DFT results

DFT-LDA gives tetragonal In2PTe (P4/mmm, #123) (remark: doubtful: the cell and its end members may not have kept one structure) a mixing energy relative to InTe and InP in the Fm-3m structure of 118.8 meV/atom.

TM gives cubic In4P3Te (Pm-3m, #221) (remark: doubtful: the cell and its end members may not have kept one structure) a mixing energy relative to InTe and InP in the Fm-3m structure of 83.29 meV/atom.